DFT results

At the DSH level, Na2SnF6 in P-31m shows a calculated maximum gap around the Fermi energy of 12.37 eV and a calculated gap between the highest occupied and lowest unoccupied levels of 12.37 eV.
According to HSE06, a neutral S vacancy (site 3 of 8) in Cd3Hg4ZnS8 in Pm (32-atom cell) has a calculated maximum gap around the Fermi energy of 1.699 eV and a calculated gap between the highest occupied and lowest unoccupied levels of 1.699 eV.
In the lab, undoped ZnTiO3 (R-3) shows a band gap of 3.1 eV. At the r2SCAN0 level, a C-for-O substitution (C_O) in ecandrewsite (zinc metatitanate) (1 in 24) shows a calculated maximum gap around the Fermi energy of 3.119 eV, a calculated gap between the highest occupied and lowest unoccupied levels of 3.119 eV, a net μ_spin per cell of 2 Bohr magnetons and a maximum spin magnetic moment on a single atom of 0.775 Bohr magnetons.
At the HSE06 level, a neutral N vacancy (next to 1 Sc and 5 Y) in Y3Sc2GaN6 in Cm (36-atom cell) shows a calculated maximum gap around the Fermi energy of 1.203 eV and a calculated gap between the highest occupied and lowest unoccupied levels of 0.000 eV.
According to TASK, a Sb-for-Se substitution (Sb_Se) (site 2 of 2) in monoclinic Sn₄PtS₈Se₂ in No. 8 (1 in 4) has a calculated maximum gap around the Fermi energy of 0.599 eV and a calculated gap between the highest occupied and lowest unoccupied levels of 0.000 eV.
According to HSE06, monoclinic B₆P₅Sb in No. 8 has a calculated maximum gap around the Fermi energy of 1.202 eV and a calculated gap between the highest occupied and lowest unoccupied levels of 1.202 eV.
According to HSE06, Ge substituting for O (site 3 of 3) in CaV2O6 in C2/m (1 in 18) (remark: doubtful) has a calculated maximum gap around the Fermi energy of 2.643 eV.
At the HSE06 level, tetragonal Li₅PS in No. 123 shows a calculated maximum gap around the Fermi energy of 2.113 eV and a calculated gap between the highest occupied and lowest unoccupied levels of 2.113 eV.
At the HSE06 level, a neutral N vacancy (V_N) in tetragonal K₂TiWN₄ in No. 82 (40-atom cell) shows a calculated maximum gap around the Fermi energy of 2.072 eV, a calculated gap between the highest occupied and lowest unoccupied levels of 0.466 eV, a net μ_spin per cell of 1 Bohr magnetons and a maximum spin magnetic moment on a single atom of 0.196 Bohr magnetons.
At the optB88-vdW level, orthorhombic Sr₂La₂O₅ in No. 64 shows a calculated maximum gap around the Fermi energy of 3.450 eV and a calculated gap between the highest occupied and lowest unoccupied levels of 3.450 eV.
According to r2SCAN, a neutral Te vacancy (V_Te) (next to 3 Cd and 1 Mg) in orthorhombic MgCd₃SeTe₃ in No. 38 (32-atom cell) has a calculated maximum gap around the Fermi energy of 1.425 eV and a calculated gap between the highest occupied and lowest unoccupied levels of 1.425 eV.
At the HSE06 level, In substituting for Tl in Tl2AlF5 in Cmcm (1 in 8) shows a calculated maximum gap around the Fermi energy of 3.901 eV and a calculated gap between the highest occupied and lowest unoccupied levels of 3.901 eV.
At the r2SCANh level, a neutral S vacancy (V_S) (next to 3 Cd and 1 Mg) in trigonal Mg₂Cd₄S₃Se₃ in No. 156 (36-atom cell) shows a calculated maximum gap around the Fermi energy of 2.138 eV and a calculated gap between the highest occupied and lowest unoccupied levels of 2.138 eV.
At the HSE06 level, the neutral Cs self-interstitial (Csᵢ) in tetragonal Cs₅HF₄ in No. 87 (30-atom cell) shows a calculated maximum gap around the Fermi energy of 3.611 eV, a calculated gap between the highest occupied and lowest unoccupied levels of 0.522 eV, a net μ_spin per cell of 1 Bohr magnetons and a maximum spin magnetic moment on a single atom of 0.038 Bohr magnetons.
According to HSE06, the neutral P self-interstitial (Pᵢ) in orthorhombic Al₈P₅Sb₃ in No. 38 (32-atom cell) (remark: doubtful) has a calculated maximum gap around the Fermi energy of 0.936 eV.
According to HSE06, a Re-for-Mg substitution (Re_Mg) in orthorhombic magnesium aluminate in No. 63 (1 in 6) has a calculated maximum gap around the Fermi energy of 3.423 eV, a calculated gap between the highest occupied and lowest unoccupied levels of 2.459 eV, a net μ_spin per cell of 1 Bohr magnetons and a maximum spin magnetic moment on a single atom of 0.625 Bohr magnetons.
According to HSE06, Mg3Cd2HgTe6 in Cm has a calculated maximum gap around the Fermi energy of 1.759 eV and a calculated gap between the highest occupied and lowest unoccupied levels of 1.759 eV.
Experiment gives undoped SiO2 (quartz, P3121) a band gap of 9.0 eV (approximate). At the HSE06 level, a Pd-for-Si substitution (Pd_Si) (site 1 of 2) in monoclinic silica in No. 12 (1 in 12) shows a calculated maximum gap around the Fermi energy of 3.209 eV, a calculated gap between the highest occupied and lowest unoccupied levels of 1.976 eV, a net μ_spin per cell of 2 Bohr magnetons and a maximum spin magnetic moment on a single atom of 0.693 Bohr magnetons.
According to HSEsol, CdHgS2 in P3m1 has a calculated maximum gap around the Fermi energy of 0.994 eV and a calculated gap between the highest occupied and lowest unoccupied levels of 0.994 eV.
According to HSE06, a neutral O vacancy (site 2 of 4) in Cs2Li2TiO4 in P-1 (36-atom cell) has a calculated maximum gap around the Fermi energy of 3.575 eV and a calculated gap between the highest occupied and lowest unoccupied levels of 1.960 eV.
According to GW (G₀W₀@r2SCAN), a S-for-Se substitution (S_Se) (next to 1 Cu and 2 In) in tetragonal CuIn₄AlSe₈ in No. 111 (1 in 16) has a calculated maximum gap around the Fermi energy of 0.839 eV and a calculated gap between the highest occupied and lowest unoccupied levels of 0.839 eV.
According to optPBE-vdW, a neutral Sb vacancy (V_Sb) in rhombohedral Cs₅CuSb₂ in No. 166 (32-atom cell) has a calculated maximum gap around the Fermi energy of 0.386 eV and a calculated gap between the highest occupied and lowest unoccupied levels of 0.052 eV.
At the HSE06 level, a Mg-for-Al substitution (Mg_Al) (site 4 of 5) in rhombohedral Ga₃Al₅P₂As₆ in No. 160 (1 in 15) shows a calculated maximum gap around the Fermi energy of 1.697 eV and a calculated gap between the highest occupied and lowest unoccupied levels of 0.000 eV.
According to HSE06, a Cd-for-Bi substitution (Cd_Bi) in monoclinic ScTl₂BiS₄ in No. 10 (1 in 4) has a calculated maximum gap around the Fermi energy of 1.107 eV and a calculated gap between the highest occupied and lowest unoccupied levels of 0.000 eV.